Computed values

unsupported 5-cation-layer ZrO₂ (101) slab cleaved from the tetragonal P42/nmc phase, 5 adsorbed H₂O per face per 45 Å² surface unit cell, indices based on a 3.6 × 3.6 × 5.2 Å unit cell
functional: r2SCAN+rVV10
remark: not checked against measurements; some molecules are loosely bound and turn easily; sensitive to the arrangement of H; the k-mesh can miss a band edge
ionisation potential referenced to the higher of the two faces' vacuum levels: 6.63 eV
E_vac − E_VBM at the surface with the lower E_vac: 5.43 eV
depth of the conduction band minimum below the higher of the two surface vacuum levels: 1.88 eV
electron affinity of the surface with the lower vacuum level: 0.67 eV
calculated energy band gap (counting any surface states): 4.76 eV

free-standing (110) slab of polar orthorhombic (Pca21) HfO₂ with 8 cation layers, polar c axis, coverage of 4 H₂O per 36 Å² on each face
functional: r2SCAN+rVV10
remark: the same calculation in HSE06 missed its lab check; some molecules are loosely bound and turn easily; sensitive to the arrangement of H; the k-mesh can miss a band edge
ionisation potential from the bulk valence band maximum averaged over the two faces: 6.76 eV

freestanding Hf₀.₅Zr₀.₅O₂ membrane with (210) faces and 8 cation layers, derived from the antipolar orthorhombic Pbca polymorph, indexing cell: 10.0 × 5.2 × 5.1 Å, cation order: alternating Hf/Zr planes, adsorbates: none
functional: r2SCAN+rVV10
remark: the same calculation in HSE06 missed its lab check; the k-mesh can miss a band edge
IP (bulk VBM, higher-vacuum-level side): 6.37 eV
IP (bulk VBM, lower-vacuum-level side): 6.26 eV

unsupported (101) slab of rutile SnO₂ (space group P42/mnm) containing 6 cation layers, clean slab with optimized in-plane lattice vectors, areas as cleaved
functional: r2SCAN+rVV10
remark: not checked against measurements; the k-mesh can miss a band edge
mean IE of the two faces: 7.62 eV
mean of the top- and bottom-surface EAs: 6.13 eV
calculated energy band gap (counting any surface states): 1.49 eV

unsupported (101) slab of rutile GeO₂ (space group P42/mnm) containing 3 cation layers, clean surface
functional: HSE06 on r2SCAN+rVV10 geometries
remark: not checked against measurements; it may have no barrier to the lower form; only metastable; the k-mesh can miss a band edge
mean IE of the two faces: 8.53 eV
mean of the top- and bottom-surface EAs: 4.91 eV
calculated energy band gap (counting any surface states): 3.63 eV

unsupported MgO(100) film (NaCl structure, Fm-3m, 8 cation layers), 2×2 cell, with 1 × (O replaced by 2 F) on each face per 35 Å² cell
functional: one-shot HSE06 on r2SCAN+rVV10 orbitals and geometries
remark: this method missed its lab check; the k-mesh can miss a band edge
ionisation potential from the bulk valence band maximum averaged over the two faces: 7.81 eV

free-standing (110) film of 10 cation layers cut from zinc blende (F-43m) AlN, 2×2 slab supercell, top and bottom each binding 5 H₂O per 54 Å² cell, (hkl) in the 4.4 × 4.4 × 4.4 Å setting
functional: one-shot HSE06 on r2SCAN+rVV10 orbitals and geometries
remark: not checked against measurements; sensitive to the arrangement of H; the k-mesh can miss a band edge
mean IE of the two faces: 6.65 eV
mean of the top- and bottom-surface EAs: 2.42 eV
calculated energy band gap (counting any surface states): 4.23 eV

unsupported (110) slab of rutile TiO₂ (space group P42/mnm) containing 4 cation layers, 2×1 in-plane cell, uptake of 2 H₂O per face per 38 Å²
functional: one-shot HSE06 on r2SCAN+rVV10 orbitals and geometries
remark: not checked against measurements; sensitive to the arrangement of H; the k-mesh can miss a band edge
mean IE of the two faces: 7.11 eV